Simulation summary

Calculations on VSe2 (R3m, no. 160) with rVV10 yield a magnetization M of 0.31 μB/atom.
With PET-OMAD-S (machine-learned potential), we obtain for ordered Sr0.75Ca0.25Ag2 (C2, no. 5) an average volume per atom of 23.9 A^3/atom.